First-principles data

At the DFT-PBEsol level, TiTaN (space group P3m1) (on the lattice of TiWN) shows a basal-plane resistivity scaling figure of merit (ρ0λ) of 23.90 10⁻¹⁶ Ω m² and a ρλ along the c-axis of 17.95 10⁻¹⁶ Ω m².